According to GGA-PBEsol, interstitial O at the Σ5 (310)[001] symmetric tilt grain boundary in fluorite CoSi2 (one solute atom per 0.89 nm²) (remark: not checked against measurements; on the faces it's nearly two separate defects; the fracture surfaces are metastable) has a Rice-Wang strengthening energy per solute atom (positive = strengthening, negative = embrittling), solute in its most stable site on either fracture surface of -2.00 eV.

At the RPBE on r2SCAN geometries level, dissolved Nb in NiSi2 (Fm-3m) (rich limits set by the pure elements or spontaneous vacancies, ignoring other compounds) (remark: not checked against measurements; this route is in doubt) shows an equilibrium Ea for interstitial diffusion from the ground-state site, Ni-rich of 4.85 eV and an equilibrium Ea for interstitial diffusion from the ground-state site, Si-rich of 4.85 eV.

According to PBEsol ΔSCF on r2SCAN+rVV10 geometries, a surface Zn atom (bonded to 4 O; 1.2 Å below the adsorbate-free surface's top heavy atom; one of 2 alike) beside intact adsorbed ClF3 on hydroxylated (0001) surface of wurtzite ZnO with 5.6 bridging OH groups per nm² (adsorption density 0.92 nm⁻²) (remark: its lab check passed, but had no case like this; the slab has an unscreened polarization field; partly dissociated, with a bond stretched by over 18%; the slab's own field lowers the top's lines by roughly 0.2 eV against the substrate's; its calibration, in a metal, may not carry over; at best metastable, as a reacted form is lower; a bond of the surface opens) has a Zn 2p3/2 BE (vs. E_vac of the adsorbate-free surface, one-point calibration to experiment) of 1024.62 eV.

According to RPBE on r2SCAN+rVV10 geometries, a short-circuited Mo(110)/Hf0.5Zr0.5O2(001)/Mo(110) capacitor with a polar Pca2_1 film (8 cation planes thick, ordered alloy, bcc Mo strained to fit the film, abrupt single-domain model, polarization counted from cubic fluorite, with Ti in place of the metal of the electrode's first plane at its top interface, at the top electrode) (remark: the same calculation in r2SCAN+rVV10 missed its lab check; a band edge is near the Fermi level in r2SCAN+rVV10, so carriers may spill into the film; electrons in the film probably pin an interface's barrier; includes any change in the interface's bonding) has an electron barrier with polarization pointing away from the electrode minus that with it pointing toward the electrode of 0.65 eV.

At the r²SCAN level, a Ga atom (bonded to 4 O; 3.87 Å from the defect) at an O vacancy with one H 2.5 Å away (charge -1; as H on metal; the missing O was bonded to 1 Ga and 2 Zn; the metals nearest to the vacant site are Zn at 1.3 Å, Ga at 1.7 Å, Ga at 2.8 Å, Zn at 2.9 Å and Zn at 3.4 Å) in a-In–Ga–Zn–O with cation ratio In:Ga:Zn = 1:3:6 (remark: not checked against measurements; a learned potential made the glass; metals trap two of the electrons, and in HSE06 such forms are almost never as stable as charge +1; without the cell's charged background, about 0.2 eV higher per unit of positive charge; with the core hole its sign may differ) shows an initial-state gallium 1s core-electron binding energy minus its mean value in the film without defects of 0.26 eV and a Ga 1s binding energy shift in the initial-state approximation, relative to the same atom without the defect of -0.09 eV.

At the r²SCAN level, a Ga atom (bonded to 4 O; 2.03 Å from the defect) at an O vacancy (charge +2; the missing O was bonded to 2 Ga and 1 Zn; nearest metals Ga at 1.9 Å, Ga at 2.0 Å, Zn at 2.0 Å, Zn at 3.2 Å and Ga at 3.3 Å) in amorphous oxide of Ga and Zn in the atomic ratio 2:1 (remark: such values missed their lab check; a learned potential made the glass; includes a lasting rearrangement of the glass) shows a gallium-71 quadrupolar coupling C_Q of -17.5 MHz and an electric field gradient asymmetry parameter of 0.64.

According to transition-state theory on rev-vdW-DF2//r2SCAN+rVV10, the reaction N-InMe2* + N2H4 → N-InMe(NHNH2)* + CH4 (co-reactant's ligand exchange; following N-H* + InMe3 → N-InMe2* + CH4; the grafted In is bonded to one N and two NH2 of the surface) on β-Si3N4(0001) slab with 6.0 NH2 and 6.0 NH surface sites per nm² (computational cell spanning 1.50 nm^2) (remark: r2SCAN+rVV10 missed its lab check on barriers; other bonds change too) has a log10 of the first-order rate constant in s⁻¹ for barrier crossing from the adsorbed state at 100 °C of -6.8, a log10 of the first-order rate constant in s⁻¹ for barrier crossing from the adsorbed state at 200 °C of -2.9, a log10 of the first-order rate constant in s⁻¹ for barrier crossing from the adsorbed state at 300 °C of -0.3 and a log10 of the first-order rate constant in s⁻¹ for barrier crossing from the adsorbed state at 400 °C of 1.5.

According to rev-vdW-DF2//r2SCAN+rVV10, C2H6 adsorbed on germanium (100)-(2×1) with one OH and one H on every dimer, the OH groups lined up on the same side of the row (associative (non-dissociative) adsorption at 0.78 nm⁻²) (remark: not checked against measurements) has an energy of adsorption, negative when adsorption is favorable of -0.20 eV.

According to HSE, the Ir_Ga defect in gallium(III) arsenide (GaAs) (charge +1, spin 1/2, about C3v symmetry, nucleus: Ir with 4 As at 2.38 to 2.40 Å, part of the defect and with the most spin) (remark: transition-metal guests' couplings missed their lab check; sensitive to the k-mesh; much of the isotropic part may be the PAW potential's error; the PAW potential made test molecules' isotropic parts too large; the orbital term is left out, and may be large; the isotropic part lacks core polarization; in a test radical the isotropic part was over 25% off the all-electron value) has a smallest-magnitude principal value of the ¹⁹³Ir hyperfine tensor of 12.3 MHz, a principal value of A(¹⁹³Ir) of intermediate magnitude of -56.9 MHz and a largest-magnitude principal value of the ¹⁹³Ir hyperfine tensor of -56.9 MHz.

According to ωB97M-V//ωB97X-D3(BJ), the gas-phase dissociation Co(acac)(C2H4)⁻ → Co(acac)⁻ + C2H4 (acac: acetylacetonato) (remark: not checked against measurements) has a reaction energy for dissociation at 0 K of 1.46 eV.

At the RPBE//rev-vdW-DF2 level, Al(CH3)(ads) on Ir(100) (periodic surface cell of 1.19 square nanometres) (remark: not checked against measurements; lies above a mixture of thinner and denser layers in rev-vdW-DF2) shows an integral formation energy per adsorbate at 3.4 nm⁻², Al(s)/CH4(g)/H2(g) references of -1.85 eV and an integral formation energy per adsorbate at 5.0 nm⁻², Al(s)/CH4(g)/H2(g) references of -1.85 eV.

At the r2SCAN molecular dynamics level, the O PKA in hafnium dioxide (HfO2) (monoclinic (baddeleyite), β = 99° with a < b < c, 4-coordinated by Hf, N = 192, T = 0 K, recoil roughly 3° off a bond, away from that neighbour, 43° from the direction to a bonded neighbour, 129° from the c axis, 0.9 Å miss distance from the O atom 3.7 Å ahead, one trajectory, recoil energy 35.7 eV) shows a distance between the recoiling atom and its original site 27.46 fs into the recoil of 4.52 Å, a distance between the recoiling atom and its original site 42.23 fs into the recoil of 5.15 Å, a distance between the recoiling atom and its original site 62.63 fs into the recoil of 4.77 Å, a distance between the recoiling atom and its original site 93.58 fs into the recoil of 4.99 Å, a distance between the recoiling atom and its original site 140.97 fs into the recoil of 4.58 Å and a distance between the recoiling atom and its original site 208.14 fs into the recoil of 5.32 Å.